First-principles data

According to r2SCAN+rVV10, a (210)-oriented TiNb<sub>2</sub> surface (space group P2<sub>1</sub>/m) has a work function φ of 4.1 eV. According to r2SCAN's bands fitted to HSE06's (with spin-orbit coupling), Y<sub>2</sub>TeSe<sub>2</sub> (space group Immm) (temperature: 300, bands: hse06, doping: 19) has a signed HSE06+SOC energy gap of the underlying bands (negative = overlap) of 1.76 eV. According to r2SCAN, VFe<sub>6</sub>Co (space group I4/mmm) has a formation energy from the elements of -0.1 eV/atom. At the r2SCAN+rVV10 level, MgZnGe<sub>2</sub>As<sub>4</sub> (space group P222<sub>1</sub>) shows an incompressibility of 66 GPa. According to r2SCAN, Ga<sub>3</sub>GeSbAs<sub>2</sub> (space group Imm2) has a V/N of 24 Å³ per atom. According to HSE06, half-Heusler TaIrSn has a V/N of 20 Å³ per atom. At the optB86b-vdW level, sodium sulfite (space group P-3) shows a formation energy from the elements of -1.8 eV/atom. In the lab, Na2SO3 (P-3) shows a formation enthalpy of -1100.8 kJ/mol (298 K). According to Boltzmann equation in PET-MAD, on a structure that the potential relaxed and DFT didn't, TlBiHf2B4O12 (space group R-3) (temperature: 300) has a ratio of coherences' conductivity κ<sub>C</sub> to total lattice thermal conductivity at 300 K (Boltzmann equation, machine-learned force field) of 18.90 %, a relative contribution of four-phonon processes to the scattering of heat-carrying modes at 300 K, from the Boltzmann transport equation with a machine-learned potential of 8.7 %, a MFP below which phonons contribute 50% of κ<sub>lat</sub> at 300 K (ML potential, BTE) of 9.1 nm, a BTE-calculated a-axis lattice thermal conductivity κ<sub>L</sub> at T = 300 K using a machine learning potential (MLP) of 2.12 W/(m·K), a κ<sub>lat</sub> along the b axis at 300 K from the phonon Boltzmann equation with a machine-learned potential of 2.12 W/(m·K) and a lattice thermal conductivity along the c axis at 300 K (BTE, MLIP) of 0.56 W/(m·K). According to r2SCAN+rVV10, a (310)-oriented CaY<sub>4</sub>BiSe<sub>4</sub> surface (space group I4/m) has a work function φ of 2.8 eV. According to r2SCAN+rVV10, CsGaTe<sub>2</sub> (space group C2/c) has a modulus of rigidity of 6 GPa and an E-modulus of 17 GPa. At the r2SCAN+U level, Ag2Ni4Mn3Fe(PO4)6 (space group C2) shows a V/N of 11 Å³ per atom. According to HSE06, zinc molybdate (space group C2/m) has a calculated band gap of 4.9 eV. Experimentally, ZnMoO4 (wolframite, P2/c) has a band gap of 3.22 eV. According to r2SCAN+rVV10, a (10-1)-oriented InPb<sub>3</sub>Bi surface (space group Cm) has a surface formation energy of 0.5 J/m2. According to r2SCAN, schafarzikite-type MgSb<sub>2</sub>O<sub>4</sub> has a V/N of 15 Å³ per atom. According to HSE06, YBiMgGeO<sub>6</sub> (space group P2<sub>1</sub>) has a net magnetization of 0.0 μ_B/atom. According to HSE06, Ca<sub>3</sub>Al<sub>2</sub>Ge<sub>3</sub>O<sub>12</sub> (space group C2) has a calculated band gap of 5.2 eV. As measured, Ca3Al2Ge3O12 (garnet, Ia-3d) has an optical gap of 6.0 eV (approximate, absorption edge near 210 nm, diffuse reflectance). According to HSE06, silicon phosphide (space group R3m) has a smallest HSE06 direct gap between the first and second conduction bands near the band edge (up to 5 eV) of 0.83 eV and a limited conduction-band DOS effective mass from HSE06 of 1.21 m₀. According to r2SCANh, NdTiSbO<sub>6</sub> (space group P312) (remark: 4f levels left out) has a calculated smallest direct gap of 4.64 eV and a calculated SOC-corrected band gap of 4.43 eV. At the PBEsol level, a (11-2)-oriented Li<sub>2</sub>Cu<sub>5</sub>S<sub>5</sub> surface (space group C2) shows a surface formation energy of 0.4 J/m2. According to G0W0 from r2SCAN, BePO<sub>2</sub>N (space group Cc) has a calculated E<sub>g</sub>^dir (G0W0+SOC) of 9.46 eV and a calculated minimum direct gap minus fundamental gap from G0W0 with spin-orbit coupling of 0.22 eV. At the HSE06 level, Mg<sub>7</sub>Si<sub>8</sub>O<sub>22</sub>(O<sub>2</sub>) (space group C2/m) shows a calculated band gap of 5.7 eV. At the LDA level, PdGa<sub>2</sub> (space group Fm-3m) shows a modulus of rigidity of 20 GPa and an E-modulus of 58 GPa. At the DD-r2SCANH with spin-orbit coupling level, SrCu2SiTe4 (space group I-42m) shows a difference between the lowest direct and fundamental band gaps (E<sub>dir</sub> − E<sub>g</sub>) in DD-r2SCANH of 0.00 eV. According to HSE06+D3, AlBS<sub>3</sub> (space group Cmc2<sub>1</sub>) has a formation energy from the elements of -0.8 eV/atom.